Simulation summary

Within DFT-r2SCAN, YPd₅Ag₂ (space group #139) is found to have a real part of the dielectric function at 633 nm of -2.2 and an ε2 at 633 nm of 21.

C13H10N2O6 (space group P-1) was studied in r²SCAN+rVV10 shifted to the HSE06 gap, where its refractive index in the long-wavelength limit equals 1.83, its optical permittivity ε_opt equals 3.35, its n(589 nm) equals 1.91, its static electronic birefringence equals 0.549, its Δn at 589 nm equals 0.679 and its Abbe number equals 12.